DFT results

Q: What does r2SCAN with spin-orbit coupling give for Pb4SnTe5 in I4/mmm?
A: The E_inv (r2SCAN, negative for inverted bands) is -0.03 eV.

Q: What does r2SCAN with spin-orbit coupling give for TaIrSn in F-43m?
A: The E_inv (r2SCAN, negative for inverted bands) is 1.88 eV.